Computed values

Compound & Space group & Case & Theory & Remark & Result \\
\hline
monoclinic Al2TaNbO8 & P2, no. 3 & - & TASK & - & lowest photon energy hν with α ≥ 10 μm⁻¹ 4.750 eV; reflectance at 589 nm 12.46 %; refractive index at 589 nm 2.091; extinction coefficient k at 589 nm 0.000; refractive index at 193 nm 2.305; extinction coefficient k at 193 nm 1.084 \\
hexagonal Zr5Ge3 & P6_3/mcm, no. 193 & Ta_Zr center (15-fold site), substituted fraction x = 1/20 & PBEsol & - & mean density of states in a window of roughly ±0.4 eV centred on E_F 0.571 states/eV per atom \\
Ta4WRu & - & slab model of the (110) surface, about 9 Å thick, with iron in place of the outermost ruthenium & r2SCAN & - & mean density of states in a window of roughly ±0.2 eV centred on E_F 0.706 states/eV per atom \\
Ac2SH4 & R-3m & neutral Ac vacancy, 49-atom cell & TASK & - & theoretical HOMO-LUMO gap 1.591 eV \\
monoclinic Bi2STeI2 & Pm, no. 6 & - & HSE06+D3 & - & theoretical E_g 1.9 eV \\
tetragonal V3Pd2 & I4/mmm, no. 139 & O_i^{0} center, cell size N_atoms = 25 & r2SCAN & - & mean density of states in a window of roughly ±0.4 eV centred on E_F 0.818 states/eV per atom \\
rhombohedral In3Bi3Se8 & R-3m, no. 166 & - & LDA & - & theoretical E_g 0.0 eV \\
Ag2Cu3 & P4/nmm & Cd substituting for Ag (13-fold site), 1 in 16 & rVV10 & doubtful: it includes the strain energy of another functional's geometry & substitutional energy -0.2 eV \\
AlB2PAs2 & Imm2 & S substituting for As, 1 in 18 & HSE06 & - & theoretical largest gap near E_F 1.233 eV; theoretical HOMO-LUMO gap 0.000 eV \\
hexagonal lanthanum sesquioxide & - & Si_O center (6-fold site), substituted fraction x = 1/18 & PBEsol & - & net spin magnetisation per cell 2 Bohr magnetons; highest spin moment of any atom 0.454 Bohr magnetons \\
B1 neodymium monophosphide (001) & - & 5.8 Å thick layer & LDA+U+SOC & doubtful: it includes the strain energy of another functional's geometry & surface energy per unit area 0.8 J m⁻² \\
HfZr2TiN2 & Amm2 & (010) surface, 15.2 Å film & r2SCAN & doubtful: it includes the strain energy of another functional's geometry & surface energy per unit area 2.4 J m⁻² \\
tetragonal TiFePt2 & P4/mmm, no. 123 & V_Fe^{0} center, 32-atom supercell, referenced to the pure elements & r2SCAN & doubtful & ΔE_f 1.4 eV \\
hexagonal Sr3Ni & P6_322, no. 182 & - & PBEsol & doubtful: the average over energy may be far from the value at the Fermi level itself, and can even change the other way & mean density of states in a window of roughly ±0.4 eV centred on E_F 0.651 states/eV per atom \\
RuRh2Co2Al5 & Cm & (010) surface, 8.2 Å film & GAM & - & mean density of states in a window of roughly ±0.2 eV centred on E_F 0.639 states/eV per atom \\
Nb4CrN5 & I4/m & (001) surface, 8.6 Å film & optPBE-vdW & - & magnetic moment per atom 0.3 μB/atom \\